Simulation summary

one S atom filling a monovacancy 0.7 Å beneath the Mo(111) surface, S moves off-site on relaxation | r2SCAN+rVV10 on rescaled rev-vdW-DF2 geometries (remark: the same calculation in rev-vdW-DF2 missed its lab check on pure metals) | formation energy of substitutional S on the Mo site relative to H$_{2}$S(g) − H$_{2}$(g) and Mo(s) -1.49 eV | ΔE$_{seg}$ (this site minus the equivalent site at 5.2 Å depth) -3.18 eV
reconstructed F-terminated a-Al$_{2}$O$_{3}$ surface, one impact of a neutral 5 eV H atom, impinging normally, impact parameters 1.32 Å (F, 0.7 Å above the top) and 1.45 Å (Al, 0.5 Å below the top), slab 0 K, at the peak-force instant for the projectile | r2SCAN molecular dynamics (remark: one trajectory, not a mean; a learned potential made the glass) | force acting on the projectile 7.1 eV/Å | instantaneous distance of the projectile from the nearest oxygen atom 0.90 Å | height of the topmost host atom minus that of the projectile 0.59 Å | projectile's kinetic energy 2.17 eV